Task: estimate the r2SCAN result for Ni<sub>2</sub>PtSi (nickel platinum silicide) [P4/mmm, No. 123].
Answer: DOS(E<sub>F</sub>) 0.37 per eV per atom

Q: What does r2SCAN give for the Pt-Cu compound Pt<sub>3</sub>Cu<sub>4</sub> [R-3, No. 148]?
A: The DOS(E<sub>F</sub>) is 0.59 per eV per atom.